{"compound": "o-hafnium oxide", "space_group": "Pca21", "system": "Zr substitutional on Hf paired with a Ti substitutional on Hf (Zr_Hf–Ti_Hf), charge +1, spin 1/2, about C1 symmetry, nucleus: Hf with 7 O at 2.03 to 2.26 Å, 2.26 Å from the atom with the most spin", "method": "DD-PBE0 on HSE06 geometries", "remark": "a lower, rearranged state exists; the electron may be partly the host's own", "net spin on the atom (in its Voronoi cell) [electrons]": -0.005}
{"compound": "4H-silicon carbide", "space_group": "P63mc", "system": "native C interstitial paired with a Si-on-C antisite (C_i–Si_C), 4H polytype, charge +1, spin 1/2, on the quasi-cubic site of C, about Cs symmetry, nucleus: Si with 4 C at 1.80 to 1.89 Å, 1.8 Å from the atom with the most spin", "method": "r2SCAN on HSE06 geometries", "remark": "this charge is never the stable one", "net spin on the atom (in its Voronoi cell) [electrons]": -0.001}